crystal, symmetry, case, method, result
La2ScAlO6, "P21/c, monoclinic", Mg_Al defect, r2SCAN with HSE06 band edges, zero phonon line (electron capture at charge 0) 5.42 eV; relaxation energy (electron capture at charge 0) 0.79 eV; mean phonon energy (electron capture at charge 0) 57 meV; lower bound on the Huang Rhys factor (electron capture at charge 0) 13.9; classical barrier to nonradiative capture (electron capture at charge 0) 6.84 eV; emission peak if radiative (electron capture at charge 0) 4.63 eV
parawollastonite (CaSiO3), "P21/c, monoclinic", "C_O defect, reduced coordinates (0.27, 0.12, 0.39), position 4e", r2SCAN with HSE06 band edges, zero phonon line (hole capture at charge -1) 3.86 eV; relaxation energy (hole capture at charge -1) 1.27 eV; mean phonon energy (hole capture at charge -1) 70 meV; lower bound on the Huang Rhys factor (hole capture at charge -1) 18.1; classical barrier to nonradiative capture (hole capture at charge -1) 1.31 eV; emission peak if radiative (hole capture at charge -1) 2.59 eV
orthorhombic Y2W3O12, "Pbcn, orthorhombic", "Cl_O defect, Wyckoff 8d, x = 0.16, y = 0.14, z = 0.21", r2SCAN with HSE06 band edges, zero phonon line (hole capture at charge 0) 4.16 eV; relaxation energy (hole capture at charge 0) 1.49 eV; mean phonon energy (hole capture at charge 0) 59 meV; classical barrier to nonradiative capture (hole capture at charge 0) 1.20 eV; emission peak if radiative (hole capture at charge 0) 2.67 eV; emission width at 300 K (hole capture at charge 0) 0.77 eV
PdSO4, "C2/c, monoclinic", "N_O defect, 8f site at (0.17, 0.06, 0.79)", r2SCAN with HSE06 band edges, zero phonon line (hole capture at charge -1) 2.15 eV; relaxation energy (hole capture at charge -1) 0.46 eV; mean phonon energy (hole capture at charge -1) 88 meV; lower bound on the Huang Rhys factor (hole capture at charge -1) 5.2; classical barrier to nonradiative capture (hole capture at charge -1) 1.55 eV; emission peak if radiative (hole capture at charge -1) 1.69 eV